Calculated properties

Formula & Symmetry & Case & Method & Remark & Result \\
\hline
defect chalcopyrite Al$_{2}$CdSe$_{4}$ & I-4 & - & r2SCAN meta-GGA & - & formation energy -0.97 eV/atom \\
InCdSbS & R3m & - & r2SCAN+rVV10 & - & magnetic moment 0.00 μB/atom \\
Sc$_{4}$AsS$_{3}$ & I4/mmm & - & phonons alone in r2SCAN, at 300 K & - & mean free path of electrons at 300 K in r2SCAN, with any correction for spin-orbit coupling 4.5 nm; phonon-limited resistivity at 300 K 25.95 μΩ cm \\
SnGe$_{2}$Si & I-42d & - & strained cells' levels (r2SCAN, without spin-orbit coupling) & - & electrons' deformation potential 3.8 eV \\
RuNiSe$_{4}$ & P2$_{1}$/c & - & r2SCAN meta-GGA & - & magnetic moment 0.00 μB/atom \\
Ti7W8 & P42/mnm & (301) surface & r2SCAN meta-GGA & - & surface energy 2.81 J/m2 \\
HgAgSc$_{2}$ & Fm-3m & - & r2SCAN+rVV10 & - & magnetic moment 0.00 μB/atom \\
HoInO3 & P63cm & - & r2SCAN+rVV10 & 4f moments left out & magnetic moment 0.00 μB/atom \\